Compound  Symmetry  System  Theory  Remark  Result
HfTiGeSi3  C2  (100) surface, 8.6 Å film  DFT (PBE)  doubtful: it includes the strain energy of another functional's geometry  surface energy 1.65 J/m^2
TaGeSi  P3_212  -  DFT (r2SCAN)  doubtful: it includes the strain energy of another functional's geometry  formation energy per atom -0.31 eV atom⁻¹